DFT results

According to PET-MAD-S 1.6 (machine-learned potential), Mg3ZnCd6S2Te8 in P1 has a V/N of 31.7 Å³/atom.
At the DFT (LDA) level, Al4Se5S in Cm shows a V/N of 21.6 Å³/atom.
At the PET-OMAD-S (machine-learned potential) level, HfAuAg in P4/nmm, #129 shows a V/N of 18.2 Å³/atom.
According to SevenNet-l3i5 (machine-learned potential), D019 Ni₃In has a V/N of 13.1 Å³/atom.
At the DFT-PBEsol level, Cd2ZnS2Se in Cmc21 shows a V/N of 23.9 Å³/atom.
At the PET-MAD-S 1.6 (machine-learned potential) level, CuCd₂AlS₄ in I4̄, #82 shows a V/N of 21.5 Å³/atom.
At the DFT-PBEsol level, Cd₂Ge₂PBi₂As in C2, #5 shows a V/N of 28.3 Å³/atom.
At the DFT-r2SCAN level, Zr₂Rh₁₂AlGa in I4/mmm, #139 shows a V/N of 14.5 Å³/atom.
According to DFT-PBEsol, In₅NP₄ in R3m, #160 has a V/N of 23.3 Å³/atom.
At the r2SCAN+rVV10 level, CoCl3 in R-3 shows a V/N of 19.8 Å³/atom.
At the PET-OMat-S (machine-learned potential) level, FeMn4CoPt4 in Amm2 shows a V/N of 14.1 Å³/atom.
According to DFT-HSE06, Al3InN4 in Amm2 has a V/N of 12.0 Å³/atom.